TiGe [Pnma], (211) surface / PBEsol / surface energy 1.56 J/m2
TaNi intermetallic [No. 166] / r²SCAN / volume 13.9 Å³/atom